Simulation summary

When Cl substituting for O (site 2 of 8) in Ga3AlSiO8 (Cm) (1 in 16) is calculated with SevenNet-0 (machine-learned potential), the substitution energy is 4.3 eV.
We ran sX-LDA on Al19In4GeAs4Sb20 (P3m1, no. 156) and found that its theoretical gap between filled and empty levels is 0.000 eV.
We ran hybrid DFT (HSE06) on a (100)-oriented surface of CoPSe (P2_1/c, no. 14) (11.1 Å thick film) and found that its theoretical smallest direct gap is 1.364 eV.
When Ti-site Mo (Mo_Ti) in ecandrewsite (TiZnO3) (substitution level 1/8) is calculated with TPSSh, the theoretical widest gap near the Fermi level is 2.340 eV, the theoretical gap between filled and empty levels is 0.887 eV, the net spin moment of the cell is 2 μB and the largest spin moment on one atom is 1.525 μB. As measured, undoped TiZnO3 (R-3) has a band gap of 3.1 eV.